Computed values

LDA predicts that Ca2IrAuIn4 (Pm, No. 6) has a density of states within about 0.4 eV of the Fermi level of 0.449 states/eV per atom.
LDA predicts that V substituting for Cr in Cr4Ga (I4/m) (12.5% V) (remark: doubtful: the average over energy may be far from the value at the Fermi level itself, and can even change the other way) has a density of states within about 0.4 eV of the Fermi level of 0.733 states/eV per atom.
HSE06 predicts that a neutral N interstitial in BaTa5O8 (P4/m) (28-atom cell) has a density of states within about 0.4 eV of the Fermi level of 0.165 states/eV per atom.
HSE06 predicts that the neutral V(Y) defect (8-fold site) in Y3PtZn2 (P-3m1, No. 164) (periodic cell with 36 atoms) has a density of states within about 0.4 eV of the Fermi level of 0.506 states/eV per atom.
HSE06 gives Pt4GaSn (P4/mmm, No. 123) a density of states within about 0.4 eV of the Fermi level of 0.276 states/eV per atom.
HSE12 gives the Li(Si) defect (site 2 of 3) in Fe11Si5 (Pm-3m, No. 221) (1 of 10 replaced) a density of states within about 0.4 eV of the Fermi level of 0.262 states/eV per atom, a spin polarisation near the Fermi level of -18.32 %, a net spin moment of the cell of 58.25 μB and a largest spin moment on one atom of 3.140 μB.
r2SCAN gives the Pt(Pd) defect (9-fold site) in Pd3Te2 (Cmcm, No. 63) (doped with 16.7% platinum) a density of states within about 0.4 eV of the Fermi level of 0.495 states/eV per atom.
rMS-RPBEl gives a neutral Al vacancy in MnFe2Al (F-43m) (32-atom cell) (remark: doubtful) a density of states within about 0.4 eV of the Fermi level of 0.880 states/eV per atom, a spin polarisation near the Fermi level of -8.08 %, a net spin moment of the cell of 8.345 μB and a largest spin moment on one atom of 3.487 μB.